HISS + one-dimensional multiphonon theory with HSE06 coupling run on beta-trisilicon tetranitride in P63/m, Ge(Si)-P(Si) pair, N↑ − N↓ equivalent to 1 μB at q = 0 and 0 μB at q = -1, higher-lying local minimum at q = -1 (remark: one charge is never the lowest (negative U); near or past the s-wave limit, so it only shows fast capture; such values missed their lab check badly, and real capture can be far faster) finished: direct MPE electron capture cross section at room temperature (initial charge 0) = 7.6e-14 cm²
HISS + one-dimensional multiphonon theory with HSE06 coupling run on bixbyite In2O3 in Ia-3, Zn on In's site, on the In site with 6 O neighbours at a mean 2.19 Å, net spin 1 μB at charge 0 and 0 μB at charge -1, in a metastable form at charge 0 (remark: the same atoms are lower as another defect; the carrier changes its orbital on the way; the host also self-traps holes; from an extrapolated curve; near or past the s-wave limit, so it only shows fast capture; such values missed their lab check badly, and real capture can be far faster) finished: direct NMP hole capture cross section, 300 K, charge state -1 = 1.2e-11 cm²
HSE06 + one-dimensional multiphonon theory run on beta-gallium sesquioxide in C2/m, Zr(Ga)-v(O) pair, with the Ga site 6-coordinated by O (⟨d⟩ = 2.00 Å) and the O site 3-coordinated by Ga (⟨d⟩ = 1.87 Å), net spin moment 1 μ_B at q = +2, 0 μ_B at q = +1, q = +2 metastable (remark: one charge is never the lowest (negative U); the pair isn't bound at some charges; the host also self-traps holes; the repulsion is overstated; such values missed their lab check badly, and real capture can be far faster) finished: direct NMP hole capture cross section, 300 K, charge state +1 = 2.3e-20 cm², direct NMP hole capture cross section, 150 K, charge state +1 = 7.5e-22 cm², direct NMP hole capture cross section, 450 K, charge state +1 = 1.1e-19 cm², Cp (300 K, direct multiphonon capture, defect charge q = +1 before capture) = 1.4e-13 cm³/s, Ea of the hole-capture cross-section σp(T) around 300 K (initial charge state q = +1) = 0.11 eV
DD-r2SCAN + one-dimensional multiphonon theory with HSE06 coupling run on tetragonal SrTiO3 in I4/mcm, Au on Ti's site, net spin 1 μB at charge -2 and 0 μB at charge -3 (remark: one charge is never the lowest (negative U); one vibration describes it poorly; depends on the cell's size; may include a distortion of the host itself; other routes probably dominate; depends on where the coupling is taken; such values missed their lab check badly, and real capture can be far faster) finished: direct NMP hole capture cross section, 300 K, charge state -3 = 1.8e-17 cm²
HSE06 + one-dimensional multiphonon theory run on CuAu-I ordered In0.5Ga0.5As, Cr(Ga), total magnetic moment 3 μB for q = 0 and 4 μB for q = -1 (remark: from an extrapolated curve; other routes probably dominate; such values missed their lab check badly, and real capture can be far faster) finished: direct NMP hole capture cross section, 300 K, charge state -1 = 7e-15 cm², direct NMP hole capture cross section, 150 K, charge state -1 = 1.3e-15 cm², direct NMP hole capture cross section, 450 K, charge state -1 = 1.4e-14 cm², Cp (300 K, direct multiphonon capture, defect charge q = -1 before capture) = 1.2e-07 cm³/s, Ea of the hole-capture cross-section σp(T) around 300 K (initial charge state q = -1) = 0.05 eV
DD-r2SCAN + one-dimensional multiphonon theory with HSE06 coupling run on 4H-carborundum, Si(C)-F(i) pair, C_k site, net magnetic moment 0 μB when the charge is +3 and 1 μB when it is +2 (remark: one charge is never the lowest (negative U); the repulsion is overstated; such values missed their lab check badly, and real capture can be far faster) finished: direct NMP hole capture cross section, 300 K, charge state +2 = 5e-21 cm²
r2SCAN + one-dimensional multiphonon theory with HSE06 coupling run on MgO (magnesium monoxide) in Fm-3m, Pt(Mg), total magnetic moment 1 μB for q = +1 and 2 μB for q = 0 (remark: the carrier changes its orbital on the way; from an extrapolated curve; other routes probably dominate; such values missed their lab check badly, and real capture can be far faster) finished: direct NMP hole capture cross section, 300 K, charge state 0 = 1.2e-21 cm²
r2SCAN + one-dimensional multiphonon theory with HSE06 coupling run on 2H-aluminium nitride, Mo(Al), total magnetic moment 2 μB for q = +1 and 1 μB for q = 0 (remark: the spin is unsure; from an extrapolated curve; other routes probably dominate; depends on where the coupling is taken; such values missed their lab check badly, and real capture can be far faster) finished: direct MPE electron capture cross section at room temperature (initial charge +1) = 3.6e-18 cm²
HISS + one-dimensional multiphonon theory with HSE06 coupling run on HfO2 (hafnium(IV) oxide) in Pca21, C(O), O site in a shell of 3 Hf, mean radius 2.10 Å, charge states 0 and -1 with net moments of 0 μB and 1 μB respectively, the -1 state being metastable (remark: a lower electronic state was found; one vibration describes it poorly; the carrier changes its orbital on the way; from an extrapolated curve; such values missed their lab check badly, and real capture can be far faster) finished: direct MPE electron capture cross section at room temperature (initial charge 0) = 8.2e-15 cm²
HSE06 + one-dimensional multiphonon theory run on zincite (zinc monoxide), Pt(Zn), N↑ − N↓ equivalent to 0 μB at q = 0 and 1 μB at q = -1, higher-lying local minimum at q = 0 (remark: such values missed their lab check badly, and real capture can be far faster) finished: direct MPE electron capture cross section at room temperature (initial charge 0) = 1.5e-15 cm², direct MPE electron capture cross section at 150 K (initial charge 0) = 2.2e-16 cm², direct MPE electron capture cross section at 450 K (initial charge 0) = 3.1e-15 cm², direct multiphonon rate coefficient for electron capture at room temperature into the defect with initial charge q = 0 = 3.5e-08 cm³/s, apparent activation energy for thermally activated electron capture, from σn(T) near 300 K, capture at charge 0 = 0.06 eV
DD-r2SCAN + one-dimensional multiphonon theory with HSE06 coupling run on sapphire (aluminum(III) oxide), Re(Al), total magnetic moment 1 μB for q = -1 and 0 μB for q = -2 (remark: such values missed their lab check badly, and real capture can be far faster) finished: direct MPE electron capture cross section at room temperature (initial charge -1) = 2.6e-19 cm²
HISS + one-dimensional multiphonon theory with HSE06 coupling run on m-zirconium(IV) oxide, Zr(i), total magnetic moment 1 μB for q = +3 and 0 μB for q = +2 (remark: other routes probably dominate; such values missed their lab check badly, and real capture can be far faster) finished: direct MPE electron capture cross section at room temperature (initial charge +3) = 2.7e-16 cm²
HSE06 + one-dimensional multiphonon theory run on zinc blende Si0.5Ge0.5, P(Si)-v(Si) pair, ordered compound, not a random alloy, M_tot(q = -1) = 2 μB, M_tot(q = -2) = 1 μB (remark: the same atoms are lower as another defect; the spin is unsure; from an extrapolated curve; such values missed their lab check badly, and real capture can be far faster) finished: direct MPE electron capture cross section at room temperature (initial charge -1) = 2.3e-16 cm², direct MPE electron capture cross section at 150 K (initial charge -1) = 5.6e-17 cm², direct MPE electron capture cross section at 450 K (initial charge -1) = 3.7e-16 cm², direct multiphonon rate coefficient for electron capture at room temperature into the defect with initial charge q = -1 = 4.7e-09 cm³/s, apparent activation energy for thermally activated electron capture, from σn(T) near 300 K, capture at charge -1 = 0.04 eV
DD-r2SCAN + one-dimensional multiphonon theory with HSE06 coupling run on elemental silicon-I, Al(Si)-N(Si) pair, total magnetic moment 0 μB for q = 0 and 1 μB for q = -1 (remark: the carrier changes its orbital on the way; from an extrapolated curve; such values missed their lab check badly, and real capture can be far faster) finished: direct MPE electron capture cross section at room temperature (initial charge 0) = 5.1e-16 cm²
r2SCAN + one-dimensional multiphonon theory with HSE06 coupling run on cubic scandium sesquioxide, F(O), total magnetic moment 1 μB for q = 0 and 0 μB for q = -1 (remark: one charge would lose its carrier to a band; such values missed their lab check badly, and real capture can be far faster) finished: direct MPE electron capture cross section at room temperature (initial charge 0) = 4.6e-20 cm²
HSE06 + one-dimensional multiphonon theory run on quartz (silicon(IV) oxide) in P3221, Mg(Si)-P(Si) pair, N↑ − N↓ equivalent to 0 μB at q = +1 and 1 μB at q = 0, higher-lying local minimum at q = 0 (remark: it has rearranged away from the named sites; a lower electronic state was found; one vibration describes it poorly; from an extrapolated curve; other routes probably dominate; such values missed their lab check badly, and real capture can be far faster) finished: direct MPE electron capture cross section at room temperature (initial charge +1) = 6e-15 cm², direct MPE electron capture cross section at 150 K (initial charge +1) = 7.5e-15 cm², direct MPE electron capture cross section at 450 K (initial charge +1) = 6.1e-15 cm², direct multiphonon rate coefficient for electron capture at room temperature into the defect with initial charge q = +1 = 9.9e-08 cm³/s, apparent activation energy for thermally activated electron capture, from σn(T) near 300 K, capture at charge +1 = 0.00 eV
DD-r2SCAN + one-dimensional multiphonon theory with HSE06 coupling run on zinc blende gallium monoarsenide in F-43m, Se(As)-H(i) pair, N↑ − N↓ equivalent to 0 μB at q = +2 and 1 μB at q = +1, higher-lying local minimum at q = +1 (remark: one charge is never the lowest (negative U); the pair isn't bound at some charges; from an extrapolated curve; such values missed their lab check badly, and real capture can be far faster) finished: direct MPE electron capture cross section at room temperature (initial charge +2) = 1.7e-13 cm²